Formula, Symmetry, System, Method, Remark, Result
B-Nb2O5, -, substitutional Co on the Nb site, DFT (r2SCAN), -, "net atomic charge of Co from Bader analysis, defect charge state +6 1.78 e; net atomic charge of Co from Bader analysis, defect charge state +1 1.78 e; net atomic charge of Co from Bader analysis, defect charge state 0 1.78 e; net atomic charge of Co from Bader analysis, defect charge state -3 1.49 e"
Aurivillius-phase Bi2O9SrTa2, "Cmc21, orthorhombic", Co in an interstitial position, DFT (r2SCAN), this charge state isn't settled, "net atomic charge of Co from Bader analysis, defect charge state +2 1.20 e"
t-Te, -, Co in an interstitial position, r2SCAN+rVV10, -, "net atomic charge of Co from Bader analysis, defect charge state +1 0.36 e; net atomic charge of Co from Bader analysis, defect charge state 0 0.21 e"
ordered In0.25Al0.75P, "P-43m, cubic", "substitutional Co on the Al site, an ordered alloy", DFT (r2SCAN), this charge state isn't settled, "net atomic charge of Co from Bader analysis, defect charge state 0 0.56 e"